{"formula": "wurtzite AlN", "case": "C_{i}, spin-1/2 center with charge +1, near-Cs symmetry", "xc": "PBEsol on HSE06 geometries", "net spin on all the Al atoms [electrons]": 0.18, "net spin on all the C atoms [electrons]": 0.28, "net spin on all the N atoms [electrons]": 0.54}
{"formula": "corundum (Al2O3)", "case": "H_{i}, 0 charge state, S = 1/2, symmetry close to S6", "xc": "HSE06 hybrid DFT", "remark": "this charge is never the stable one", "net spin on all the Al atoms [electrons]": 0.02, "net spin on all the H atoms [electrons]": 0.66, "net spin on all the O atoms [electrons]": 0.32}